PET-OMat-S (machine-learned potential) gives the (001) surface of NdAsO4 (I41/a) (8.6 Å film) a surface energy of 0.65 J/m².
r²SCAN-L predicts that WSnS2Se2 (Cm) has a density of states within about 0.2 eV of the Fermi level of 0.329 states/eV per atom.
r²SCAN+D3(BJ) gives an atomically thin sheet of Li2HOCl (P4mm) (3-layer stack) a cleavage energy of 1.83 J/m².
r²SCAN+rVV10 gives the (110) face of CoB (cobalt monoboride) (I41/amd) (film 4.1 angstroms in thickness) a work function of 5.32 eV.